Simulation summary

The initial uptake of (1-ethyl-1,4-cyclohexadiene)(ethylbenzene)ruthenium after the inhibitor bis(dimethylamino)dimethylsilane (100 Pa; a layer with a one-molecule gap in each cell wherever it stays) on TiN(100) (bare) vs. a-Si3N4 (NH2: 4.3 nm⁻², NH: 4.3 nm⁻²) (precursor at 10 Pa) was studied in transition-state theory on r2SCAN+rVV10 (no better than guessing on published processes) (remark: this method missed its lab check on sticking probabilities; first steps on ideal surfaces, not a film's selectivity; one patch of a glass that a learned potential made; the limits are for a further step that takes 1 s or no time; the slab has a lower form; this approach missed its lab check on selectivity; uptake on Si3N4 is rough; uptake on TiN(100) is rough), where its lower bound on log10 of the TiN(100):Si3N4 uptake-rate ratio at 150 °C equals 15.2 and its upper end of the estimated range of log10 of the TiN(100)-to-Si3N4 uptake rate ratio at 150 °C equals 17.5.